Computed values

the RPA on the rivals' mixture (on r2SCAN's orbitals) gives NbGaSi (Cmcm) an energy relative to the competing phase assemblage in the random-phase approximation of 10 meV/atom.
the RPA on the rivals' mixture (on r2SCAN's orbitals) gives Sc3GeN2 (P63/mmc) an energy relative to the competing phase assemblage in the random-phase approximation of 57 meV/atom.
the RPA on the rivals' mixture (on r2SCAN's orbitals) gives BaZnO2 (barium zinc oxide) (P3_121) an energy relative to the competing phase assemblage in the random-phase approximation of -2 meV/atom.
the RPA on the rivals' mixture (on r2SCAN's orbitals) predicts that Sr2La2O5 (strontium lanthanum oxide) (Cmcm) has an energy relative to the competing phase assemblage in the random-phase approximation of 70 meV/atom.
the RPA on the rivals' mixture (on r2SCAN's orbitals) gives MgPd5Te (magnesium palladium telluride) (P4/mmm) an energy relative to the competing phase assemblage in the random-phase approximation of -43 meV/atom.
the RPA on the rivals' mixture (on r2SCAN's orbitals) gives TaMoN (tantalum molybdenum nitride) (P4/nmm) an energy relative to the competing phase assemblage in the random-phase approximation of 7 meV/atom.
the RPA on the rivals' mixture (on r2SCAN's orbitals) predicts that CaNi4B4 (calcium nickel boride) (P4_2/n) has an energy relative to the competing phase assemblage in the random-phase approximation of 66 meV/atom.
the RPA on the rivals' mixture (on r2SCAN's orbitals) predicts that HfTiN2 (C2/m) has an energy relative to the competing phase assemblage in the random-phase approximation of 13 meV/atom.
the RPA on the rivals' mixture (on r2SCAN's orbitals) predicts that ZrMoN (P4/nmm) has an energy relative to the competing phase assemblage in the random-phase approximation of 42 meV/atom.
the RPA on the rivals' mixture (on r2SCAN's orbitals) gives Hf2TiN3 (hafnium titanium nitride) (I4/mmm) an energy relative to the competing phase assemblage in the random-phase approximation of 10 meV/atom.
the RPA on the rivals' mixture (on r2SCAN's orbitals) predicts that HfTe3 (hafnium telluride) (P2_1/m) has an energy relative to the competing phase assemblage in the random-phase approximation of 21 meV/atom.
the RPA on the rivals' mixture (on r2SCAN's orbitals) predicts that TaV2C (tantalum vanadium carbide) (Cmcm) has an energy relative to the competing phase assemblage in the random-phase approximation of 50 meV/atom.
the RPA on the rivals' mixture (on r2SCAN's orbitals) predicts that Ir3Si (iridium silicide) (I4/mcm) has an energy relative to the competing phase assemblage in the random-phase approximation of 9 meV/atom.
the RPA on the rivals' mixture (on r2SCAN's orbitals) predicts that γ-N3Nb4 (I4/mmm) has an energy relative to the competing phase assemblage in the random-phase approximation of 34 meV/atom.